(101) surface of α-cristobalite SiO2 with 4.9 Q³ silanols/nm², band of the O-H stretch of OH bonded to Zr (one mode per cell) at the reacting site after the step Zr-O-H* + HfCl4 → Zr-O-HfCl3* + HCl (earlier: ZrCl4 binds at O-H and loses Cl as HCl, then H2O replaces the grafted group's Cl with OH, releasing HCl (three times)), 1.6 nm² per periodic cell / rev-vdW-DF2 (remark: not checked against measurements; the product may have lower forms) / absolute IR intensity A per cell (E-field perpendicular to the surface): 32 km/mol